Simulation summary

Q: What does rev-vdW-DF2 give for the elementary step Ir(CH2CHCH2)* + * → Ir(CH2CHCH)* + H* on Ir(111)?
A: The C-H distance in the transition state (breaking bond) is 1.45 Å, the magnitude of the transition state's imaginary frequency (rigid slab) is 618 cm-1, the net Bader charge on the adsorbate in the transition state is 0.10 e and the zero-point correction to the forward barrier is -0.14 eV.

Task: estimate the DFT-PBEsol result for randomly distributed Ti_Si substitutional defects in Ti5Si3 (P63/mcm) (17% of Si sites, equivalent to 6.2 per 100 total lattice sites).
Answer: density of states at the Fermi level 0.83 states/(eV atom)

Q: What does r²SCAN+rVV10 give for the band of the antisymmetric Si-O stretch of O bonded to two Si (mixed with the Si-O stretch of OH bonded to Si; the lower in wavenumber of 2 such; one mode per cell) at the reacting site after the step O-H* + O-SiMe2(NMe2)* → (O)2SiMe2* + HNMe2 (earlier: SiMe2(NMe2)2 binds at O-H and loses NMe2 as HNMe2) on amorphous SiO2 surface with 4.1 OH groups per nm² (cell covering 1.5 square nanometres) (remark: not checked against measurements; one small patch, and a learned potential made the glass; the product may have lower forms)?
A: The infrared intensity (per cell, field normal to the surface) is 0.3 km/mol.

Task: estimate the harmonic transition-state theory on optB88-vdW//rev-vdW-DF2 result for the reaction Ti(NH)F3* → Ti(NH)F2* + F* on N/Ti-terminated TiN(100) (remark: the same calculation in rev-vdW-DF2 missed its lab check on barriers).
Answer: log10 of the forward rate constant in s⁻¹ (200 °C) -3.4, log10 of the forward rate constant in s⁻¹ (300 °C) -0.4, log10 of the forward rate constant in s⁻¹ (400 °C) 1.7 and log10 of the backward rate constant in s⁻¹ (300 °C, per site at unit coverages) 5.6

Q: What does hybrid DFT (HSE06) give for P on S's site beside a vacancy of S in the same plane in free-standing monolayer 2H-MoS2 (remark: not checked against measurements)?
A: The binding energy (positive if they attract) (between neutral defects) is 0.13 eV.

Task: estimate the RPBE//rev-vdW-DF2 result for the reaction TiF2* → TiF* + F* on Al-terminated γ-TiAl(110) (remark: this method puts whole depositions too far uphill; may include the slab's own magnetism).
Answer: reaction energy (each species adsorbed separately) 0.74 eV

Q: What does r²SCAN+rVV10 give for tetragonal (P42/nmc) ZrO2 with Bi on 6.25% of the cation sites and compensating vacancies on 1.56% of the O sites (stress-free, one quasi-random Zr30Bi2O63 cell)?
A: The density is 6.344 g/cm³ and the effective polar phonon frequency is 212 cm-1.

Q: What does r²SCAN molecular dynamics give for one impact of a neutral 35 eV Ar atom on clean (0001) surface of ruthenium (perpendicular incidence, nominal impact point 0.1 Å from the midpoint of the top layer's widest interatomic gap, incidence axis 1.46 and 1.58 Å from Ru atoms in that layer, Ts = 0 K, depth zero at the host's topmost atom and increasing into the bulk) (remark: one trajectory, not a mean)?
A: The gain in potential energy (at 1 fs) is -0.03 eV, the gain in potential energy (at 6 fs) is 0.01 eV, the gain in potential energy (at 11 fs) is 0.35 eV, the gain in potential energy (at 16.1 fs) is 1.77 eV, the gain in potential energy (at 21.3 fs) is 6.63 eV and the gain in potential energy (at 27.5 fs) is 18.43 eV.